First-principles data

compound; case; method; remark; result
3C-SiC; As in an interstitial position, in the most stable geometry along its diffusion pathway; GGA-PBEsol; "a rival form or path lies close; not checked against measurements"; "minimum principal component of the elastic dipole tensor, charge state +1, Fermi level at the valence band maximum (positive for expansion) 30.3 eV; P_2 (principal elastic dipole components ordered P_1 ≤ P_2 ≤ P_3, positive = expansive), q = +1, E_F = E_VBM 33.5 eV; P_max(q = +1, E_F = E_VBM), largest eigenvalue of the elastic dipole tensor (positive = expansion) 48.2 eV"
a-Ti5Si3; from a melt-quench simulation; GGA-PBEsol; a learned potential made the glass; "typical Si–Si nearest-neighbor distance 2.52 Å; typical interatomic distance from silicon to the closest titanium 2.51 Å; typical Ti–Ti nearest-neighbor distance 2.73 Å"
bare Ru(0001); "reaction Hf(MeCp)2Me(OMe) → C14H19HfO* + H* (by C-H scission; Hf(MeCp)2Me(OMe) = methoxo(methyl)bis(methylcyclopentadienyl)hafnium) at a full inhibitor layer of acetylacetone (enol) (bound by Hacac → C5H7O2* + ½ H2; 2.5 per nm²), 1.57 nm² cell, gas at 10 Pa"; transition-state theory on rev-vdW-DF2//r²SCAN+rVV10; "not checked against measurements; assumes that the H is carried off; with estimated vibrations"; "log10(r_net / s⁻¹) per site at 150 °C, competing reactions neglected -14.0; log10(r_net / s⁻¹) per site at 250 °C, competing reactions neglected -12.2; log10(r_net / s⁻¹) per site at 350 °C, competing reactions neglected -10.9"
a-SiO2 slab with 4.1 surface OH per nm²; "reaction [CH3O3S]* + Hf(NMe2)4 → NMe2* + [CH3O3S]Hf(NMe2)3 (Hf(NMe2)4 = tetrakis(dimethylamido)hafnium) at a full inhibitor layer of methanesulfonic acid (bound by MeSO3H + OH* → CH3SO3* + H2O; 3.4 per nm²), less one molecule per cell,, cell footprint 1.45 nm², gas pressure set to 10 Pa"; transition-state theory on optB88-vdW//r²SCAN+rVV10; "not checked against measurements; a higher saddle may lie on the way; an unconfirmed saddle; one patch of a glass that a learned potential made; the separated products may be too high; the slab has a lower form; with estimated vibrations"; "log10(r_net / s⁻¹) per site at 150 °C, competing reactions neglected 2.8; log10(r_net / s⁻¹) per site at 250 °C, competing reactions neglected 1.4; log10(r_net / s⁻¹) per site at 350 °C, competing reactions neglected 0.5"